DFT results

YPd2Si2 (I4/mmm), (100) surface, 8.2 Å film; r²SCAN; average nearest-neighbor distance ⟨dNN⟩: 2.512 Å; slab thickness between the outermost nuclei: 6.445 Å; shortest nearest-neighbor distance: 2.340 Å
Sc₂SiTe (R3̄m), (101̄0) face, 3.4 Å film; r²SCAN; average nearest-neighbor distance ⟨dNN⟩: 2.660 Å; slab thickness between the outermost nuclei: 5.387 Å; shortest nearest-neighbor distance: 2.489 Å
intermetallic TaMnRuGa (F4̄3m), (110) face, 4.3 Å film; PBEsol; average nearest-neighbor distance ⟨dNN⟩: 2.481 Å; slab thickness between the outermost nuclei: 2.630 Å; shortest nearest-neighbor distance: 2.437 Å
ordered In₀.₂Ga₀.₂Al₀.₆Sb (Imm2), (010) face, 6.6 Å film; HSE06; average nearest-neighbor distance ⟨dNN⟩: 2.684 Å; slab thickness between the outermost nuclei: 5.103 Å; shortest nearest-neighbor distance: 2.656 Å
iron (Fe) (Fm3̄m), (111) face, 9.8 Å film; PBEsol (remark: doubtful); average nearest-neighbor distance ⟨dNN⟩: 2.375 Å; slab thickness between the outermost nuclei: 7.806 Å; shortest nearest-neighbor distance: 2.367 Å
Ti₄SiC₂Sb (P6̄m2), (112̄0) face, 4.7 Å film; r²SCAN; average nearest-neighbor distance ⟨dNN⟩: 2.180 Å; slab thickness between the outermost nuclei: 4.163 Å; shortest nearest-neighbor distance: 1.981 Å
calcium ruthenium iridium silicide CaRuIrSi₂ (I4̄m2), (100) face, 8.2 Å film; r²SCAN; average nearest-neighbor distance ⟨dNN⟩: 2.495 Å; slab thickness between the outermost nuclei: 6.404 Å; shortest nearest-neighbor distance: 2.323 Å
CaNi4Si2 (P42/mnm), (001) surface, 5.4 Å film; r²SCAN; average nearest-neighbor distance ⟨dNN⟩: 2.345 Å; slab thickness between the outermost nuclei: 4.328 Å; shortest nearest-neighbor distance: 2.245 Å
ZnAlPS (R3m), (112̄0) face, 17.2 Å film; HSE06; average nearest-neighbor distance ⟨dNN⟩: 2.312 Å; slab thickness between the outermost nuclei: 15.87 Å; shortest nearest-neighbor distance: 2.227 Å
intermetallic Co₄Cu (R3̄m), (0001) face, 10.1 Å film; PBEsol; average nearest-neighbor distance ⟨dNN⟩: 2.394 Å; slab thickness between the outermost nuclei: 8.023 Å; shortest nearest-neighbor distance: 2.378 Å
intermetallic Ba₄Sr₄Ca₅ (I4/m), (100) face, 14.8 Å film; r²SCAN; average nearest-neighbor distance ⟨dNN⟩: 4.027 Å; slab thickness between the outermost nuclei: 14.55 Å; shortest nearest-neighbor distance: 3.745 Å
Zr₂AsN, (110) thin film, about 8 Å thick ({100} on the underlying cubic axes), with C for the outermost As; PBEsol; average nearest-neighbor distance ⟨dNN⟩: 2.293 Å; out-of-plane distance between the outermost atoms: 4.857 Å; nearest-neighbour distance from a substitution site to the rest of the slab: 2.338 Å
intermetallic La₃RhAg₂In₃ (P6̄2m), (101̄0) face, 13.0 Å film; r²SCAN; average nearest-neighbor distance ⟨dNN⟩: 2.865 Å; slab thickness between the outermost nuclei: 11.48 Å; shortest nearest-neighbor distance: 2.583 Å
intermetallic Ta₅W₄Ru, (110) thin film, about 9 Å thick, with Ni for the outermost Ru; PBEsol; average nearest-neighbor distance ⟨dNN⟩: 2.672 Å; out-of-plane distance between the outermost atoms: 6.741 Å; nearest-neighbour distance from a substitution site to the rest of the slab: 2.515 Å
RuPS (P2₁/c), (001) face, 5.4 Å film; PBEsol; average nearest-neighbor distance ⟨dNN⟩: 2.198 Å; slab thickness between the outermost nuclei: 3.544 Å; shortest nearest-neighbor distance: 2.180 Å
ScHf₃C₂S₂ (P3m1), (112̄0) face, 5.0 Å film; r²SCAN; average nearest-neighbor distance ⟨dNN⟩: 2.295 Å; slab thickness between the outermost nuclei: 3.858 Å; shortest nearest-neighbor distance: 2.127 Å
MgCdHgTe3 (Cm), (010) surface, 4.6 Å film; HSE06; average nearest-neighbor distance ⟨dNN⟩: 2.744 Å; slab thickness between the outermost nuclei: 2.861 Å; shortest nearest-neighbor distance: 2.727 Å
Pb₃SnS₃Se (R3m), (112̄0) face, 6.3 Å film; HSE06; average nearest-neighbor distance ⟨dNN⟩: 2.628 Å; slab thickness between the outermost nuclei: 4.266 Å; shortest nearest-neighbor distance: 2.382 Å
Sr2ZrO4 (Pbam), (010) surface, 15.3 Å film; HSE06; average nearest-neighbor distance ⟨dNN⟩: 2.189 Å; slab thickness between the outermost nuclei: 13.84 Å; shortest nearest-neighbor distance: 2.034 Å
intermetallic NbNi₂ (P6₃/mmc), (101̄0) face, 4.1 Å film; r²SCAN; average nearest-neighbor distance ⟨dNN⟩: 2.378 Å; slab thickness between the outermost nuclei: 2.819 Å; shortest nearest-neighbor distance: 2.325 Å
barium yttrium silver selenide BaYAgSe₃ (Cmcm), (110) face, 12.1 Å film; HSE06; average nearest-neighbor distance ⟨dNN⟩: 2.737 Å; slab thickness between the outermost nuclei: 11.84 Å; shortest nearest-neighbor distance: 2.572 Å
RbMgSbBr₆ (P312), (112̄0) face, 3.5 Å film; HSE06; average nearest-neighbor distance ⟨dNN⟩: 2.636 Å; slab thickness between the outermost nuclei: 3.401 Å; shortest nearest-neighbor distance: 2.434 Å
ordered Ta₀.₈Nb₀.₂ (I4/m), (001) face, 9.8 Å film; r²SCAN; average nearest-neighbor distance ⟨dNN⟩: 2.772 Å; slab thickness between the outermost nuclei: 8.030 Å; shortest nearest-neighbor distance: 2.726 Å
Fr2RbSb (P63/mmc), (0001) surface, 6.0 Å film; HSE06; average nearest-neighbor distance ⟨dNN⟩: 3.983 Å; slab thickness between the outermost nuclei: 4.222 Å; shortest nearest-neighbor distance: 3.745 Å